{"formula": "BAs (F-43m) with O on 3.12% of the As sites (1.1×10²¹ cm⁻³)", "case": "periodic array of neutral dopants, at the undoped r2SCAN lattice, site symmetry mm2, no spin-orbit coupling", "xc": "HSE06 on r²SCAN geometries", "remark": "not checked against measurements; another form is close in energy, and other methods may prefer it", "shift on doping of the fourth-lowest level into which the valence band edge splits (majority spin) [eV]": 0.241, "spectral weight of the fourth-lowest level into which the valence band edge splits (majority spin) [%]": 18, "shift on doping of the fifth-lowest level into which the valence band edge splits (majority spin) [eV]": 1.222, "spectral weight of the fifth-lowest level into which the valence band edge splits (majority spin) [%]": 8.0}
{"formula": "4H-SiC (P63mc) with O on 6.25% of the Si sites (3.0×10²¹ cm⁻³)", "case": "periodic array of neutral dopants, site beside 4 C (quasi-cubic), at the undoped r2SCAN lattice, site symmetry m, no spin-orbit coupling", "xc": "TASK on r²SCAN geometries", "remark": "not checked against measurements; the structure may be peculiar to so small a cell; another form is close in energy, and other methods may prefer it; the valence band edge is ill-defined", "shift on doping of the fourth-lowest level into which the valence band edge splits [eV]": 0.524, "spectral weight of the fourth-lowest level into which the valence band edge splits [%]": 25}